First-principles data

According to MACE-MPA-0 (machine-learned potential), Mo₂PtB₂ (Immm) has a Voigt–Reuss–Hill shear modulus of 107.3 GPa, a Young's modulus (Voigt–Reuss–Hill average) of 294.0 GPa, a Poisson's ratio from the Hill-averaged bulk and shear moduli of 0.370, a longitudinal acoustic velocity (polycrystalline average) of 6.608 km s⁻¹, a speed of sound (shear waves, polycrystal) of 3.005 km s⁻¹ and an elastic Debye temperature θD of 447.9 K.

According to DFT-PBEsol, Sr₂CdTeO₆ (Fm3̄m) has a Voigt–Reuss–Hill shear modulus of 46.25 GPa, a Young's modulus (Voigt–Reuss–Hill average) of 124.1 GPa, an elastic constant C11 of 240.6 GPa, an elastic constant C12 of 75.55 GPa and an elastic constant C44 of 30.74 GPa.